| Formula | Space group | System | Functional | Remark | Result |
|---|---|---|---|---|---|
| perovskite SrTiO₃:Zr (6 Zr_Ti per 8 f.u.) | - | one quasi-random atomic arrangement, lattice vectors frozen at their stress-free values, symmetry P21, pseudo-cubic axes a, b, c from shortest to longest, one domain at 0 K | DFT-LDA | the same calculation in r2SCAN+rVV10 missed its lab check; the cell is polar, so this may be a frozen ferroelectric's response; omits the quantum motion that keeps real SrTiO3 non-polar | lowest eigenvalue of ε(0) 35.4; intermediate principal static dielectric constant 41.3; static relative permittivity ε_r (maximum principal value) 55.2 |
| Ru (0001), bare | - | reaction Ru(chd)(CO)3 → C9H7O3Ru* + H* (by C-H scission; Ru(chd)(CO)3 = tricarbonyl(1,3-cyclohexadiene)ruthenium), in-plane cell area 1.01 nm², pressure of the gas 10 Pa | transition-state theory on r2SCAN+rVV10 | this method missed its lab check on sticking probabilities; a lower path may exist; assumes that the H is carried off; with estimated vibrations | log10 of net reaction events per site per second at 150 °C, disregarding competing reactions -1.2; log10 of net reaction events per site per second at 250 °C, disregarding competing reactions 1.5; log10 of net reaction events per site per second at 350 °C, disregarding competing reactions 3.3; log10 of net reaction events per site per second at 450 °C, disregarding competing reactions 4.0 |
| reaction [MoO₄]²⁻ + C₂H₅NO₂ ⇌ [MoO₃(C₂H₃NO₂)]²⁻ + H₂O in aqueous solution | - | ligand, in any protonation state: acetohydroxamate | PBE0-D3(BJ)/SMD//B3LYP-D4 with no outer waters | not checked against measurements, and ωB97M-V/SMD's mean absolute error on binding constants is 8.1 log units | logarithm of the equilibrium constant (log_10 K) at 25 °C -0.6 |
| gas-phase reaction GeH3(iBu) → GeH4 + Me2C=CH2 | - | - | CCSD(T)//PBE0-D3(BJ) | not checked against measurements | enthalpy of activation, ΔH‡, at T = 298 K for one step 376.7 kJ mol⁻¹ |
| gas-phase protolysis Co(acac)2 + HCOOH → Co(HCOO)(acac) + Hacac | - | Hacac: acetylacetone (enol), acac: acetylacetonate | ωB97X-D3(BJ) | - | activation entropy at 298 K and 1 bar (from separated reactants, quartet path) -163.3 J/(mol K); zero-point contribution to the activation enthalpy (from separated reactants, quartet path) 2.5 kJ/mol |
| reaction Rh(acac)(CO)2* → Rh(CH3C(O)CHC(CH2)O)(CO)2* + H* on Rh(111) | - | acac: acetylacetonate | harmonic transition-state theory on RPBE//rev-vdW-DF2 | - | log10 k_fwd (s⁻¹) at 200 °C 9.7; log10 k_fwd (s⁻¹) at 300 °C 10.3; log10 k_fwd (s⁻¹) at 400 °C 10.7; log10 of the reverse reaction rate per site in s⁻¹ at unit coverages and 300 °C 7.0; reactive sticking coefficient at 300 °C (log10) -3.3 |
| TiAl | P4/mmm | L10 structure, in tension along [001], other stresses relaxed | r²SCAN | past the first instability in r2SCAN | minimum eigenvalue of the acoustic tensor at 20% tensile strain -2.3 GPa; minimum eigenvalue of the acoustic tensor at 30% tensile strain -17.6 GPa |
| Si–N bond cleavage in Si(NH₂)F₂-NH₂ (silicon nitride cluster model) via acid hydrolysis with aqueous H₃O⁺ | - | 3 added explicit waters, c(etchant) = 1 mol/L, associative path instead of the lowest path located | r2SCAN-D4/SMD//B3LYP-D4 | this method missed its lab check; rough, as a constrained structure stands in for a saddle; ωB97M-V's Si-N barriers are far below those from measured etch rates | activation free energy at 25 °C (largest rise from the reactants or any earlier minimum) 70.8 kJ mol⁻¹ |
| Al₂O₃ glass | - | reaction Al-O + H2 → Al-H + H-O of one molecule with one Al-O bond, lowest identified by screening such bonds | PBE0-D3(BJ) on r2SCAN+rVV10 geometries | the same calculation in r2SCAN+rVV10 missed its lab check on reaction energies; a learned potential made the glass; the search is unsure in glasses with a metal; includes a lasting rearrangement of the glass | reaction energy ΔE referenced to the isolated molecule and the bare glass, negative if favorable 0.26 eV |
| amorphous In-Ga-Zn oxide (In:Ga:Zn = 1:2:1) | - | O atom (bonded to 1 In and 2 Ga at 1.82 to 2.13 Å), defect-free, quenched sample 2 | HSE06 on r2SCAN geometries | such values missed their lab check; a learned potential made the glass | C_Q(¹⁷O) 5.04 MHz |
| gaseous ZrBr4 | - | name: zirconium tetrabromide | r2SCAN-D4//ωB97X-D3(BJ) | not checked against measurements | adiabatic ionisation energy 10.20 eV; electron affinity at the fixed neutral geometry 1.19 eV; electron affinity E(optimized neutral) − E(optimized anion) 1.69 eV; vertical electron detachment energy of the anion 2.04 eV |
| short-circuited Au(001)/BaTiO₃(001)/Au(001) capacitor with a tetragonal P4mm film | - | 17 cation planes thick, ending in BaO, fcc Au strained to fit the film, abrupt single-domain model, planes counted from the interface that the polarization points away from | r2SCAN+rVV10 | not checked against measurements | out-of-plane polar offset Δz(cation–anion) at cation plane 1 0.18 angstrom; out-of-plane polar offset Δz(cation–anion) at cation plane 2 0.08 angstrom; out-of-plane polar offset Δz(cation–anion) at cation plane 3 0.12 angstrom; out-of-plane polar offset Δz(cation–anion) at cation plane 4 0.11 angstrom; out-of-plane polar offset Δz(cation–anion) at cation plane 5 0.10 angstrom; out-of-plane polar offset Δz(cation–anion) at cation plane 6 0.11 angstrom |
| amorphous MoO₃ with 4.1 × 10¹⁴ OH/cm² (model of Mo native oxide) | - | MoO2Cl2 adsorbed on a full inhibitor layer of aniline (bound by aniline + OH* → C6H6N* + H2O; 2.7 per nm²), less one molecule per cell,, 1.46 nm² of surface per supercell | r2SCAN+rVV10 | a structure isn't fully relaxed; one patch of a glass that a learned potential made | nearest-neighbor distance from the molecule's O to surface H 1.76 angstrom; nearest-neighbor distance from the molecule's Mo to surface O 2.12 angstrom; height of the precursor Mo atom above the topmost heavy atom of the undisturbed layer -2.8 angstrom; Bader net charge of the adsorbate -0.09 e |
| amorphous indium gallium oxide with an atomic In:Ga ratio of 1:2 | - | O atom (bonded to 1 In and 3 Ga at 1.91 to 2.36 Å), pristine, quenched model 1 | HSE06 on r2SCAN geometries | such values missed their lab check; a learned potential made the glass | C_Q(¹⁷O) 4.86 MHz |
| beryllium-doped GaAs (F-43m) with a dopant concentration of 8.1×10²⁰ atoms/cm³ (3.7% of the gallium replaced) | - | neutral dopants in a periodic supercell, undoped r2SCAN lattice parameters | r²SCAN | not checked against measurements | theoretical lattice-strain contribution to the doping-induced band gap change 0.083 eV |
| bare amorphous InGaZnO4 | - | - | HSE06 ΔSCF on r2SCAN+rVV10 geometries | its lab check passed, but had no case like this; one small patch, and a learned potential made the glass; its calibration, in a metal, may not carry over | BE(In 3d5/2) relative to E_vac for interior atoms ~5 Å beneath the surface (single-line experimental calibration) 450.50 eV; BE(Ga 2p3/2) relative to E_vac for interior atoms ~5 Å beneath the surface (single-line experimental calibration) 1123.15 eV; BE(Zn 2p3/2) relative to E_vac for interior atoms ~5 Å beneath the surface (single-line experimental calibration) 1027.30 eV |
| Si-N bond-breaking reaction in wet etching of silicon nitride by aqueous H₃PO₄ plus H₃O⁺ (cluster model Si(NHSiH₃)₃-NH₂) | - | extra explicit H2O: 3, etchant: 1 mol/L, preassociated, mechanism: associative | ωB97M-V/SMD//B3LYP-D4 | this method missed its lab check | E_el(product complex) − E_el(separated reactants) -160.4 kJ mol⁻¹ |
| Pd2Al3 | P-3m1 | Al on Pd's site paired with one Pd vacancy | RPBE + transition-state theory with r2SCAN vibrations | the same calculation in r2SCAN missed its lab check on diffusion in compounds; a lower path may exist | log10 of the basal-plane defect diffusion coefficient in cm²/s at 300 °C -16.7 |
| wurtzite AlN | P63mc | interstitial H next to interstitial N, charge 0 | r²SCAN | - | ⟨q_Bader⟩ over 2 N atoms at 3.2 Å from the defect centre -2.39 e; Bader partial charge q on one nitrogen atom lying 3.8 Å from the defect center -2.40 e; Bader partial charge q on one nitrogen atom lying 4.3 Å from the defect center -2.39 e; Bader partial charge q on one nitrogen atom lying 4.4 Å from the defect center -2.41 e |
| C₄H₅O₆⁻ in aqueous solution | - | singlet, protonated at alcohol O ×2 and carboxyl O; ligand, in any protonation state: L-tartrate | B3LYP-D4/C-PCM with no outer waters | - | maximum harmonic vibrational wavenumber 3744 cm⁻¹ |
| displacement of 2 H₂O from [Ru(H₂O)₆]²⁺(aq) by C₂H₇NO(aq) to form [Ru(C₂H₇NO)(H₂O)₄]²⁺(aq) | - | ligand, in any protonation state: ethanolamine | ωB97M-V/C-PCM//B3LYP-D4 with no outer waters | the same calculation in ωB97M-V/SMD missed its lab check | common logarithm of the equilibrium binding constant at 25 °C 13.3 |
| amorphous SiO₂ with 4.1 OH/nm² | - | reaction O-H* + SiH(NMe2)3 → O-SiH(NMe2)2* + HNMe2 (SiH(NMe2)3 = tris(dimethylamino)silane), in-plane cell area 1.45 nm², pressure of the gas 10 Pa | transition-state theory on r2SCAN+rVV10 | this method missed its lab check on sticking probabilities; one patch of a glass that a learned potential made; the slab has a lower form | log10 of net reaction events per site per second at 150 °C, disregarding competing reactions 2.6; log10 of net reaction events per site per second at 250 °C, disregarding competing reactions 1.5; log10 of net reaction events per site per second at 350 °C, disregarding competing reactions 0.7; log10 of net reaction events per site per second at 450 °C, disregarding competing reactions 0.2 |
| H-terminated Si₀.₅Ge₀.₅(100)-(2×1) with one H per dimer atom | - | reaction Si-H* + ZrCl4 → Si-ZrCl3* + HCl (ligand exchange on a hydrogen-ended surface), slab model with a 1.22 nm² lateral cell | HSE06-D3(BJ)//r2SCAN+rVV10 | not checked against measurements; one random arrangement of the alloy | reactant adsorption energy (negative if bound) -0.75 eV; reaction energy ΔE, separated reactants → separated products 1.02 eV; energy change from separated reactants to products still adsorbed on the surface 0.62 eV; desorption energy of the volatile product 0.40 eV |
| gas-phase reaction SnCl3(NiPr2) → SnHCl3 + iPrN=CMe2 | - | - | transition-state theory on r2SCAN-D4//PBE0-D3(BJ) | not checked against measurements | decadic logarithm of k∞ in s⁻¹ at a temperature of 200 °C -7.9; decadic logarithm of k∞ in s⁻¹ at a temperature of 300 °C -4.2; decadic logarithm of k∞ in s⁻¹ at a temperature of 400 °C -1.6 |
| HCHO adsorbed on Cl-terminated Si(100)-(2×1) with one Cl per dimer atom | - | non-dissociative adsorption, θ = 0.85 nm⁻² | RPBE-D3//r2SCAN+rVV10 | not checked against measurements; at best metastable, as a reacted form is lower in r2SCAN+rVV10 | adsorption energy (negative if bound) -0.15 eV |
| reaction Hf(NH₂)(g) → Hf(g) + NH₂(g) | - | - | B2GP-PLYP-D3(BJ)//ωB97X-D3(BJ) | not checked against measurements; an atom's spin-orbit lowering may be too small | bond strength (BDE, 0 K) 4.43 eV |
| W (110), bare | - | reaction Ru(EtCp)2 → C14H17Ru* + H* (by C-H scission; Ru(EtCp)2 = bis(ethylcyclopentadienyl)ruthenium) at a full inhibitor layer of 3-hexyne (bound by hexyne → C6H9* + ½ H2; 3.4 per nm²), less one molecule per cell,, 1.48 nm² of surface per supercell | r2SCAN+rVV10 | - | q_Bader of the reacting W atom at the transition state 0.31 e; q_Bader of the reacting C atom at the transition state -0.24 e; q_Bader of the reacting H atom at the transition state -0.21 e |
| Pd 3-atom cluster on the bare (001) face of tetragonal W₂N (β-Mo₂N-type) | - | lowest-energy structure found, unreacted with the surface | r2SCAN+rVV10 | this method missed its lab check; rests on an intact structure that is metastable against reacting with the surface; the slab's magnetism may be an artefact; this method wrongly makes the bulk metal magnetic; the surface is metastable, as it has a lower form | E_f/atom, referenced to the bulk metal -0.11 eV |
| amorphous gallium zinc oxide with an atomic Ga:Zn ratio of 1:2 | - | O atom (neighbours Zn at 1.89 Å (which has 3 O), Zn at 2.00 Å (4 O), Zn at 2.05 Å (5 O), Zn at 2.08 Å (5 O); 2.73 Å from the defect) at an O vacancy (charge +1; the missing O was bonded to 1 Ga and 3 Zn; nearest metals Zn at 1.6 Å, Zn at 1.9 Å, Zn at 2.2 Å, Ga at 3.2 Å and Zn at 3.2 Å) | r²SCAN | a learned potential made the glass; this form is never the stable one in HSE06 | atomic s spin population ρ_s in the PAW sphere 0.006 electrons; p-electron spin moment of the atom within its PAW sphere 0.068 electrons |
| gas-phase abstraction Ir(EtCp)(chd) + OH → Ir(cyclo[C(CH2CH2)CHCHCHCH])(chd) + H2O | - | chd: 1,3-cyclohexadiene | transition-state theory with Eckart tunneling on ωB97M-V//ωB97X-D3(BJ) | not checked against measurements | log10 of the reaction efficiency k/k_coll at 100 °C in the high-pressure limit -3.9; log10 of the reaction efficiency k/k_coll at 200 °C in the high-pressure limit -4.0; log10 of the reaction efficiency k/k_coll at 300 °C in the high-pressure limit -4.0; log10 of the reaction efficiency k/k_coll at 400 °C in the high-pressure limit -4.1 |
| pseudomorphic Fe on monolayer h-BN | - | 1 monolayer | r2SCAN+rVV10 | - | work function (WF) 4.91 eV; shortest adlayer–N(substrate) interatomic distance, first adlayer 2.40 angstrom; Bader charge q per atom, first atomic layer 0.08 e; unsigned Hirshfeld spin moment per atom in the outermost layer 2.98 μB; top-layer ε_d relative to E_F -1.16 eV |
| oxygen interstitial defect in amorphous In-Ga-Zn oxide of metal composition In:Ga:Zn = 1:1:2 | - | at a site where it rests at charge 0 as a peroxide ion, with O bonded to Ga at 1.93 Å, In at 2.19 Å, and O bonded to In at 2.07 Å, Zn at 2.20 Å, Fermi level at the conduction band minimum, against ½O2 | DD-PBE0 | a learned potential made the glass; not checked against measurements, and a related check on crystals missed; one site in one model | defect formation energy, q = 0 1.15 eV; defect formation energy, q = -2 -1.57 eV |